DFT results

## YbCo2Ga2 (I4/mmm), -3% biaxial strain in the (001) plane, other dimensions held
MN12-SX results
average DOS within approximately ±0.2 eV of the Fermi level: 0.490 states/eV per atom

## Cu2Ni (Cmcm, #63)
AM05 results
remark: doubtful: it includes the strain energy of another functional's geometry
E_f: 0.01 eV atom⁻¹